1T-RhTe2 (P-3m1), (10-10) surface, 6.8 Å film
functional: DFT (PBE)
remark: doubtful
electronic DOS in a window of about ±0.2 eV centered on the Fermi energy: 0.409 states/eV per atom